Calculated properties

| Formula | Case | Method | Remark | Result |
|---|---|---|---|---|
| (101) face of α-cristobalite (SiO<sub>2</sub>) bearing 4.9 single silanols (≡Si–OH) per square nanometre | reaction Zn-O-H* + SiH3(NiPr2) → Zn-O-SiH3* + HNiPr2 (next cycle's ligand exchange; following O-H* + ZnMe2 → O-ZnMe* + CH4 and then O-ZnMe* + H2O → O-Zn(OH)* + CH4; the grafted Zn is bonded to one O and one OH of the surface), A<sub>cell</sub> = 1.63 nm² | rev-vdW-DF2//r²SCAN+rVV10 | r2SCAN+rVV10 missed its lab check on barriers; a barrierless path may exist; a lower path may exist; the reference surface relaxed to a lower form | E<sub>act</sub> (adsorbed reactants → TS) 0.46 eV; relative energy of the TS (separated reactants = 0) -0.27 eV; backward activation energy from the adsorbed product complex 0.68 eV; overall energy barrier including desorption (largest rise from any state to a subsequent one) 0.46 eV |
| Ge(100)(2×1) with two H atoms per dimer (one on each Ge) | etch step (*Ge)2(*GeH)Ge(CH3) + H2O(g) → (*Ge)2Ge(CH3)(OH) + *GeH2 (H2O breaking the Ge-Ge dimer bond), A<sub>cell</sub> = 1.28 nm² | HSE06-D3(BJ)//r²SCAN+rVV10 | r2SCAN+rVV10 missed its lab check on barriers | E<sub>act</sub> (adsorbed reactants → TS) 1.43 eV; relative TS energy (separated reactants = 0) 1.24 eV; activation energy of the reverse reaction 1.07 eV; ΔE‡_overall (maximum of E<sub>j</sub> − E<sub>i</sub> with state j after state i) 1.43 eV |
| one-OH-one-H-per-dimer Si(100)-(2×1) with all OH on the same side of the row | etch step (*Si)2(*SiH)Si(OH) + HF(g) + HF(g) → (*Si)2(*SiH)SiF + HF(g) + H2O(g) (HF replacing OH, with a second HF as the proton's relay), 1.18 nm² slab cell | r²SCAN+rVV10 | this method missed its lab check on barriers; a barrierless path may exist; a higher saddle may lie on the way; the saddle covers only a later part of the step; the surface is metastable, as it has a lower form | E(TS) − E(adsorbed state) 0.76 eV; overall barrier including desorption (largest rise from any state to a later one) 1.14 eV |
| β-Si3N4(0001) with 6.0 NH2 and 6.0 NH per nm² | reaction Si-N-H* + Si2Cl6 → Si-N-Si(SiCl3)Cl2* + HCl (next cycle's ligand exchange; following N-H* + SiCl4 → N-SiCl3* + HCl and then N-SiCl3* + NH3 → N-SiCl2(NH2)* + HCl and then N-SiCl2(NH2)* + NH3 → N-SiCl(NH2)2* + HCl and then N-SiCl(NH2)2* + NH3 → N-Si(NH2)3* + HCl; the grafted Si is bonded to one NH of the surface; SiCl3 = trichlorosilyl), 1.50 nm² cell | HSE06-D3(BJ)//r²SCAN+rVV10 with a CCSD(T) cluster correction | r2SCAN+rVV10 missed its lab check on barriers | E<sub>act</sub> (adsorbed reactants → TS) 0.39 eV; relative energy of the TS (separated reactants = 0) -0.66 eV; backward activation energy from the adsorbed product complex 0.18 eV; overall energy barrier including desorption (largest rise from any state to a subsequent one) 0.53 eV |